Calculated properties

tetragonal ZnPdCuSn (I-4m2) / DFT (r2SCAN) / formation energy -0.20 eV/atom
hexagonal Au₅Si (P-62m) / hybrid DFT (HSE06) / formation energy 0.11 eV/atom
hexagonal vanadium disulfide (P6₃mc) / DFT (LDA) (remark: doubtful: it includes the strain energy of another functional's geometry) / formation energy -1.01 eV/atom
tetragonal YAu₂In₂ (I4/mmm) / AM05 (remark: doubtful: it includes the strain energy of another functional's geometry) / formation energy -0.46 eV/atom
monoclinic Bi₂Sb₂SeTe₅ (C2/m) / SevenNet-0+D3(BJ) (machine-learned potential) / formation energy -0.23 eV/atom
TiRuGa (Imma) / r2SCAN+SOC / formation energy -0.42 eV/atom
tetragonal LaCoGa₅ (P4/mmm) / MACE-MPA-0 (machine-learned potential) / formation energy -0.45 eV/atom
MoB4 (P63/mmc) / hybrid DFT (HSE06) / formation energy -0.27 eV/atom